DFT results

Compound & Case & Functional & Remark & Quadrupole coupling C_Q of ¹⁷O [MHz] \\
\hline
a-InGaZnO$_4$ (cooling rate 3 K/ps) & O atom (bonded to 1 In, 1 Ga and 1 Zn; 3.16 Å from the defect) at an O vacancy (charge 0; the missing O was bonded to 3 In and 1 Zn; nearest metals In at 1.4 Å, In at 2.0 Å, In at 2.7 Å, Zn at 2.7 Å and Ga at 3.1 Å) & HSE06 on r2SCAN geometries & such values missed their lab check; a learned potential made the glass; it may ionize in a larger cell & 4.73 \\